compound & space group & case & theory & electron affinity [eV] \\
\hline
InBP$_2$ & R3m & (11-20)-oriented surface, d$_{slab}$ = 3.6 Å & DFT (PBE) & 3.98 \\